thermal ALD of TiSi2 on Si-terminated C54-TiSi2(111) from Ti(CH3)2Cp2, then Si2Cl6, then H2, doses: 10 Pa for 2 s then 100 Pa for 10 s then 100 Pa for 10 s, with 5 s purges; a mean-field microkinetic model on optB88-vdW//rev-vdW-DF2 (worse than guessing on published processes) (remark: this model missed its lab check; the model has no sink for the precursor's carbon, so any that stays limits growth; saturation is unsure, as dense layers rebuild the surface; no growth of TiSi2, with solid SiC favoured; that may be false, as this functional puts deposition too far uphill; not yet steady); net growth per cycle (GPC) of Si at 300 °C: 0.00 atoms/nm²; net growth per cycle (GPC) of Ti at 300 °C: 0.00 atoms/nm²